Simulation summary

formula & space group & functional & remark & Pugh's ratio B/G & longitudinal acoustic velocity [km s⁻¹] & sound velocity v_T (shear mode) [km s⁻¹] & mean sound velocity v_m [km s⁻¹] & θ_Debye [K] & minimum phonon thermal conductivity [W/m·K] \\
\hline
Y3NbO7 & P-1, triclinic & r2SCAN meta-GGA & - & 1.91 & 7.18 & 3.99 & 4.44 & 558 & 1.5 \\
Mo5Sb4 & I4/m, tetragonal & r2SCAN meta-GGA & metallic, and in good metals electrons carry most of the heat & 1.97 & 4.72 & 2.60 & 2.90 & 319 & 0.75 \\
ZnTa2(P2O7)3 & P2_1/c, monoclinic & r2SCAN meta-GGA & - & 0.85 & 5.07 & 3.43 & 3.74 & 471 & 1.2 \\
Sr3CoFe2O9 & C2/m, monoclinic & r2SCAN+U & metallic, and in good metals electrons carry most of the heat & 1.59 & 7.01 & 4.10 & 4.55 & 601 & 1.7 \\
CsSi & P-43n, cubic & r2SCAN meta-GGA & - & 2.35 & 2.49 & 1.30 & 1.45 & 127 & 0.24 \\
YCoO3 & Pnma & r2SCAN+U & - & 1.97 & 7.60 & 4.18 & 4.66 & 639 & 1.9 \\
Zr5Pd9P7 & Amm2, orthorhombic & r2SCAN meta-GGA & metallic, and in good metals electrons carry most of the heat & 2.91 & 5.29 & 2.57 & 2.89 & 343 & 0.92 \\
BiCuP2Se6 & R-3, rhombohedral & r2SCAN+rVV10 & - & 1.90 & 2.97 & 1.65 & 1.84 & 187 & 0.41 \\
C15H13BrN2 & P-1 & r2SCAN+rVV10 & - & 2.53 & 3.15 & 1.60 & 1.80 & 251 & 0.78 \\
MgMn2Se3 & Immm, orthorhombic & r2SCAN meta-GGA & - & 1.65 & 5.00 & 2.89 & 3.21 & 351 & 0.81 \\
Y5Zr4 & I4/mmm, tetragonal & r2SCAN meta-GGA & metallic, and in good metals electrons carry most of the heat & 2.36 & 3.95 & 2.06 & 2.30 & 225 & 0.48 \\
FePd6Au2 & C2/m, monoclinic & r2SCAN meta-GGA & metallic, and in good metals electrons carry most of the heat & 3.42 & 4.33 & 1.99 & 2.24 & 269 & 0.75 \\